Computed values

the reaction SiHF2* → SiF2* + H* on Ru(0001)
functional: optB88-vdW//rev-vdW-DF2
remark: not checked against measurements
ΔE_rxn (species adsorbed separately): -0.06 eV

methylated a-SiO2 (SiOCH model) with 2.8 Si-CH3 and 1.4 OH per nm², reaction [C2H3O2]* + MoCl5 → Cl* + [C2H3O2]MoCl4 at a full inhibitor layer of acetic acid (bound by AcOH + OH* → C2H3O2* + H2O; 0.7 per nm²), 1.45 nm² supercell
functional: optB88-vdW//r2SCAN+rVV10
remark: not checked against measurements; one patch of a glass that a learned potential made; the slab may have a lower form
energy of the adsorbed products relative to the separated reactants: -0.37 eV
overall reaction energy, separated reactants to separated products: -0.06 eV

amorphous Si3N4 with 4.3 NH2 and 4.3 NH per nm², reaction NH2* + ethanedithiol → C2H5S2* + NH3 (ethanedithiol = 1,2-ethanedithiol), 1.16 nm² cell
functional: HSE06-D3(BJ)//r2SCAN+rVV10
remark: not checked against measurements; its edge-sharing tetrahedra may be unusually reactive; one patch of a glass that a learned potential made; the gaseous product is hardly bound there; the slab has a lower form
energy of the adsorbed products relative to the separated reactants: -0.06 eV

bare Mo(110), reaction MoO2Cl2 → MoO2Cl* + Cl* at a full inhibitor layer of methanethiol (bound by MeSH → CH3S* + ½ H2; 7.8 per nm²), 1.54 nm² cell
functional: r2SCAN+rVV10
remark: not checked against measurements; a product has no bond to the surface, and might desorb; includes a rearrangement of the surface; the inhibitors move aside, over an unknown barrier
energy of the adsorbed products relative to the separated reactants: -0.79 eV